{"compound": "Rb4RhSbBr12", "space_group": "P4/mmm", "method": "r2SCAN+rVV10", "intraband plasma frequency [eV]": 0.65, "root mean square (RMS) electron velocity on the Fermi surface [×10⁵ m/s]": 1.65, "ρ·λ [×10⁻¹⁶ Ω m²]": 210, "plasma frequency along the direction where it is lowest [eV]": 0.50, "largest principal value of ωp [eV]": 0.72, "ρλ product along the best axis [×10⁻¹⁶ Ω m²]": 168}
{"compound": "MgMoNi6", "space_group": "P4/mmm", "method": "r2SCAN", "color coordinate L*": 86, "color coordinate a*": 0.00, "colour coordinate b*": 0.00, "C*": 0.00}